DFT results

| crystal | space group | functional | remark | average distance from the Al site to its first coordination shell [Å] |
|---|---|---|---|---|
| Al₅N₂PSbAs | Cm | GGA-PBEsol | - | 2.101 |
| Al₂BNP₂ | Cm | GGA-PBEsol | - | 1.953 |
| LaAlSe₂ | P2₁/m | r²SCAN | - | 2.427 |
| Al₃BN₂P₂ | Pm | r²SCAN | - | 2.019 |
| Al₃W₂Mo | P2/m | r²SCAN | - | 2.864 |
| Al4PN2Sb | Pm | r²SCAN | - | 1.934 |
| Al₄N₃P | Cm | r²SCAN | doubtful: the result may have an error that comes from the set-up or the analysis | 1.971 |
| CaAl3Ge | Cm | GGA-PBEsol | - | 2.867 |